Simulation summary

YAG (yttrium aluminum garnet) (Ia-3d, no. 230), Cr(Y) / DD-RSH-CAM / nearest-neighbor Cr-O distance (charge state -1) 2.20 angstrom / off-center displacement of Cr (charge state -1) 0.01 angstrom / nearest-neighbor Cr-O distance (charge state -2) 2.40 angstrom / off-center displacement of Cr (charge state -2) 0.02 angstrom / nearest-neighbor Cr-O distance (charge state -3) 2.35 angstrom / off-center displacement of Cr (charge state -3) 0.11 angstrom